Ru2Te3Se in Pm by DFT-HSE06 => calculated electronic band gap of a single layer 1.37 eV
Ca5Si2N6 in C2/m, interstitial H atom (H_i) by DFT-HSE06 => transition level (+/-) above E_v 2.06 eV, transition level (+/-) below E_c 1.66 eV
Bi2Ir2O7 pyrochlore, neutral Bi vacancy (VBi), at the Bi-rich extreme by DFT-r2SCAN => unrelaxed defect formation energy 3.63 eV, variation of the total magnetic moment 0.0 Bohr magnetons
SeO2 in P42/mbc, (100) surface, ending in O over SeO2 by r2SCAN+rVV10 => vertical relaxation of surface oxygen (negative towards the centre of the slab) 0.11 Å